## H3PO4-assisted Si(NH2)2(OH)-NHSiH3 + H2O reaction (aqueous Si–N cleavage, silicon nitride cluster model), associative pathway, 3 additional explicit waters, etchant concentration 1 mol/L
LC-ωPBE-D3(BJ)/SMD//B3LYP-D4 results
remark: this method missed its lab check
Gibbs energy of the eighth transition state relative to the separated reactants (Si-N breaks, 25 °C): -19.8 kJ/mol
Gibbs energy of the product complex relative to the separated reactants (25 °C): -46.9 kJ/mol

## aqueous Si–N bond hydrolysis in the silicon nitride model cluster Si(NH2)2F-NHSiH3 with assistance from H2PO4⁻, associative pathway, 3 additional explicit waters, etchant concentration 1 mol/L
PBE0-D3(BJ)/SMD//B3LYP-D4 results
remark: this method missed its lab check
Gibbs energy of the eighth transition state relative to the separated reactants (Si-N breaks, 25 °C): -22.5 kJ/mol
Gibbs energy of the product complex relative to the separated reactants (25 °C): -70.8 kJ/mol